1. Mg3FePt12 [#123]: r2SCAN meta-GGA states at the Fermi level 0.82 per eV per atom
2. Ba6Au3N2 [#139]: r2SCAN meta-GGA states at the Fermi level 0.58 per eV per atom
3. Cr3MnAs4 [#10]: r2SCAN meta-GGA states at the Fermi level 0.25 per eV per atom
4. anti-ThCr2Si2-type Ce2BiO2: r2SCAN meta-GGA states at the Fermi level 1.02 per eV per atom
5. La2CuAs3O [#62]: r2SCAN meta-GGA states at the Fermi level 0.10 per eV per atom
6. LaNi6Sn6 [#71]: r2SCAN meta-GGA states at the Fermi level 0.47 per eV per atom
7. SmNi2Si2 [#139]: r2SCAN meta-GGA states at the Fermi level 0.60 per eV per atom
8. NbNiZn [#189]: r2SCAN meta-GGA states at the Fermi level 0.47 per eV per atom
9. CeRu3Si2 [P6/mmm]: r2SCAN meta-GGA states at the Fermi level 0.90 per eV per atom
10. MnFePd6 [#123]: r2SCAN meta-GGA states at the Fermi level 0.65 per eV per atom
11. Ta3Al2C [P4132]: r2SCAN meta-GGA states at the Fermi level 0.28 per eV per atom
12. ordered BaAl2Ge1.5Si0.5 [#115]: r2SCAN meta-GGA states at the Fermi level 0.35 per eV per atom